Within r2SCAN, TbRu2CP in Cmcm, #63 is found to have an average Bader volume per Tb atom of 15.2 Å³, an average Bader volume per Ru atom of 15.5 Å³, an average Bader volume per C atom of 11.6 Å³ and an average Bader volume per P atom of 15.2 Å³.

SnTa2O6 in C2/m, #12 was studied in r2SCAN, where its hole mass 7° off the c-axis equals 1.1 m₀, its effective mass of holes in the b direction equals 2.4 m₀ and its effective mass of holes at 7° to the bc-plane normal equals 4.0 m₀.